Computed values

Crystal & System & Functional & Remark & Result \\
\hline
vitreous ZrSiO4 & one N2 molecule, at one cell's bottleneck, in a ring of 2 Zr, 3 Si and 5 O atoms, centred 1.85 Å from the nearest atom of the undisturbed glass, closest contact N to O 2.26 Å & transition-state theory on r2SCAN+rVV10 & not checked against measurements; a learned potential made the glass; uncertain by an order of magnitude or more; a real film may be far more permeable & base-10 logarithm of the gas permeability of that cell in mol/(m·s·Pa) at 25 °C in the dilute limit -63.0; base-10 logarithm of the gas permeability of that cell in mol/(m·s·Pa) at 200 °C in the dilute limit -45.5; base-10 logarithm of the gas permeability of that cell in mol/(m·s·Pa) at 400 °C in the dilute limit -36.6; base-10 logarithm of the gas permeability of that cell in mol/(m·s·Pa) at 900 °C in the dilute limit -27.6 \\
amorphous GeSe2 & one CH4 molecule & transition-state theory on PBE0-D3(BJ) on r2SCAN+rVV10 geometries & not checked against measurements; a learned potential made the glass; uncertain by an order of magnitude or more; a real film may be far more permeable; in some cells the gas only turns or shifts at the saddle, or the barrier is only a lower bound for its path, or a lower path may be missing & dilute-gas permeability at 25 °C (log10 of the value in mol/(m s Pa), median of 5 cells) -28.4; dilute-gas permeability at 200 °C (log10 of the value in mol/(m s Pa), median of 5 cells) -23.3; dilute-gas permeability at 400 °C (log10 of the value in mol/(m s Pa), median of 5 cells) -20.6 \\
BPSG with an atomic ratio B:P:Si = 3:2:14 (modeled as Si28B6P4O75) & one NH3 molecule, at one cell's bottleneck, in a ring of 9 Si, 1 B, 2 P and 12 O atoms, centred 2.25 Å from the nearest atom of the undisturbed glass, closest contact H to O 2.10 Å & transition-state theory on r2SCAN+rVV10 & not checked against measurements; the glass is a bond-switching model; may hold only below about 10^-1 Pa; the barrier is only a lower bound for its path; a lower path may be missing; uncertain by an order of magnitude or more; a real film may be far more permeable & base-10 logarithm of the gas permeability of that cell in mol/(m·s·Pa) at 25 °C in the dilute limit -17.3 \\
amorphous As2Se3 & one NH3 molecule, at one cell's bottleneck, centred 2.27 Å from the nearest atom of the undisturbed glass, closest contact H to Se 2.64 Å & transition-state theory on r2SCAN+rVV10 & not checked against measurements; a learned potential made the glass; may hold only below about 10^4 Pa; a lower path may be missing; uncertain by an order of magnitude or more; a real film may be far more permeable & base-10 logarithm of the gas permeability of that cell in mol/(m·s·Pa) at 25 °C in the dilute limit -22.4 \\
vitreous ZnSnO3 & one Ne atom & transition-state theory on rev-vdW-DF2 on r2SCAN+rVV10 geometries & not checked against measurements; a learned potential made the glass; uncertain by an order of magnitude or more; a real film may be far more permeable; in some cells the energy may include a settling of the glass, or the gas only turns or shifts at the saddle & dilute-gas permeability at 25 °C (log10 of the value in mol/(m s Pa), median of 3 cells) -52.8; dilute-gas permeability at 200 °C (log10 of the value in mol/(m s Pa), median of 3 cells) -38.5; dilute-gas permeability at 400 °C (log10 of the value in mol/(m s Pa), median of 3 cells) -31.2 \\
amorphous SiO_x (x = 1.75) in a supercell of composition Si40O70 & one HF molecule & transition-state theory on r2SCAN+rVV10 & not checked against measurements; the glass is a bond-switching model; may hold only below about 10^3 Pa; uncertain by an order of magnitude or more; a real film may be far more permeable; in some cells one of the path's saddles is unconfirmed, so the barrier may be too low & dilute-gas permeability at 25 °C (log10 of the value in mol/(m s Pa), median of 5 cells) -17.3 \\
vitreous GeSe & one N2 molecule, at one cell's bottleneck, in a ring of 9 Ge and 6 Se atoms, centred 2.09 Å from the nearest atom of the undisturbed glass, closest contact N to Ge 2.50 Å & transition-state theory on r2SCAN+rVV10 & not checked against measurements; a learned potential made the glass; a lower path may be missing; the top is approximate, as no saddle converged; uncertain by an order of magnitude or more; a real film may be far more permeable & base-10 logarithm of the gas permeability of that cell in mol/(m·s·Pa) at 25 °C in the dilute limit -46.2; base-10 logarithm of the gas permeability of that cell in mol/(m·s·Pa) at 200 °C in the dilute limit -34.8; base-10 logarithm of the gas permeability of that cell in mol/(m·s·Pa) at 400 °C in the dilute limit -28.9 \\
borosilicate glass with four B to 15 Si (modelled as Si30B8O72) & one NH3 molecule, at one cell's bottleneck, in a ring of 7 Si and 7 O atoms, centred 1.27 Å from the nearest atom of the undisturbed glass, closest contact H to O 1.86 Å & transition-state theory on r2SCAN+rVV10 & not checked against measurements; the glass is a bond-switching model; a lower path may be missing; uncertain by an order of magnitude or more; a real film may be far more permeable & base-10 logarithm of the gas permeability of that cell in mol/(m·s·Pa) at 200 °C in the dilute limit -23.9; base-10 logarithm of the gas permeability of that cell in mol/(m·s·Pa) at 400 °C in the dilute limit -21.4; base-10 logarithm of the gas permeability of that cell in mol/(m·s·Pa) at 900 °C in the dilute limit -18.8 \\
vitreous GeO2 & one H2O molecule & transition-state theory on r2SCAN on r2SCAN+rVV10 geometries & not checked against measurements; a learned potential made the glass; may hold only below about 10^-1 Pa; uncertain by an order of magnitude or more; a real film may be far more permeable; in some cells what the saddle joins is unconfirmed, or one of the path's saddles is unconfirmed, so the barrier may be too low, or a lower path may be missing, or the gas only turns or shifts at the saddle & dilute-gas permeability at 25 °C (log10 of the value in mol/(m s Pa), median of 5 cells) -17.3 \\
vitreous Sc2O3 & one Ar atom, at one cell's bottleneck, in a ring of 4 Sc and 4 O atoms, centred 1.15 Å from the nearest atom of the undisturbed glass, closest contact Ar to O 2.44 Å & transition-state theory on r2SCAN+rVV10 & not checked against measurements; a learned potential made the glass; bonds of the glass change; a lower path may be missing; uncertain by an order of magnitude or more; a real film may be far more permeable & base-10 logarithm of the gas permeability of that cell in mol/(m·s·Pa) at 25 °C in the dilute limit -87.9; base-10 logarithm of the gas permeability of that cell in mol/(m·s·Pa) at 200 °C in the dilute limit -60.7; base-10 logarithm of the gas permeability of that cell in mol/(m·s·Pa) at 400 °C in the dilute limit -47.0 \\
silicon-rich hydrogenated amorphous silicon nitride (SiN:H) with 13% H (modelled as Si52N56H16) & one H2 molecule & transition-state theory on r2SCAN on r2SCAN+rVV10 geometries & not checked against measurements; the glass is a bond-switching model; uncertain by an order of magnitude or more; a real film may be far more permeable; in some cells what the saddle joins is unconfirmed, or a lower path may be missing, or the top is approximate, as no saddle converged & dilute-gas permeability at 25 °C (log10 of the value in mol/(m s Pa), median of 5 cells) -43.9; dilute-gas permeability at 200 °C (log10 of the value in mol/(m s Pa), median of 5 cells) -32.6; dilute-gas permeability at 400 °C (log10 of the value in mol/(m s Pa), median of 5 cells) -26.9 \\
vitreous Hf2Si2O5N2 & one H2O molecule, at one cell's bottleneck, in a ring of 2 Hf, 4 Si, 1 N and 5 O atoms, centred 1.72 Å from the nearest atom of the undisturbed glass, closest contact H to O 1.38 Å & transition-state theory on r2SCAN+rVV10 & not checked against measurements; a learned potential made the glass; may hold only below about 10^-5 Pa; for the intact gas, which may also react with the glass; uncertain by an order of magnitude or more; a real film may be far more permeable & base-10 logarithm of the gas permeability of that cell in mol/(m·s·Pa) at 25 °C in the dilute limit -33.1 \\
amorphous GeS2 & one HCl molecule, at one cell's bottleneck, in a ring of 12 Ge and 12 S atoms, centred 2.68 Å from the nearest atom of the undisturbed glass, closest contact H to S 2.26 Å & transition-state theory on r2SCAN+rVV10 & not checked against measurements; a learned potential made the glass; may hold only below about 10^4 Pa; for the intact gas, which may also react with the glass; the top is approximate, as no saddle converged; uncertain by an order of magnitude or more; a real film may be far more permeable & base-10 logarithm of the gas permeability of that cell in mol/(m·s·Pa) at 25 °C in the dilute limit -16.6 \\
vitreous HfAl2O5 & one N2 molecule, at one cell's bottleneck, in a ring of 3 Al, 1 Hf and 4 O atoms, centred 1.99 Å from the nearest atom of the undisturbed glass, closest contact N to O 2.11 Å & transition-state theory on r2SCAN+rVV10 & not checked against measurements; a learned potential made the glass; bonds of the glass change; for the intact gas, which may also react with the glass; the gas is partly an ion, which semilocal DFT favours; a lower path may be missing; uncertain by an order of magnitude or more; a real film may be far more permeable & base-10 logarithm of the gas permeability of that cell in mol/(m·s·Pa) at 25 °C in the dilute limit -95.4; base-10 logarithm of the gas permeability of that cell in mol/(m·s·Pa) at 200 °C in the dilute limit -66.1; base-10 logarithm of the gas permeability of that cell in mol/(m·s·Pa) at 400 °C in the dilute limit -51.2 \\
vitreous TiSi2O6 & one Kr atom & transition-state theory on r2SCAN on r2SCAN+rVV10 geometries & not checked against measurements; a learned potential made the glass; uncertain by an order of magnitude or more; a real film may be far more permeable & dilute-gas permeability at 25 °C (log10 of the value in mol/(m s Pa), median of 5 cells) -53.7; dilute-gas permeability at 200 °C (log10 of the value in mol/(m s Pa), median of 5 cells) -39.2; dilute-gas permeability at 400 °C (log10 of the value in mol/(m s Pa), median of 5 cells) -31.8; dilute-gas permeability at 900 °C (log10 of the value in mol/(m s Pa), median of 5 cells) -24.3 \\
vitreous Ta3N5 & one He atom, at one cell's bottleneck, in a ring of 4 Ta and 4 N atoms, centred 1.66 Å from the nearest atom of the undisturbed glass, closest contact He to N 1.94 Å & transition-state theory on r2SCAN+rVV10 & not checked against measurements; a learned potential made the glass; uncertain by an order of magnitude or more; a real film may be far more permeable & base-10 logarithm of the gas permeability of that cell in mol/(m·s·Pa) at 25 °C in the dilute limit -47.4; base-10 logarithm of the gas permeability of that cell in mol/(m·s·Pa) at 200 °C in the dilute limit -34.9; base-10 logarithm of the gas permeability of that cell in mol/(m·s·Pa) at 400 °C in the dilute limit -28.6 \\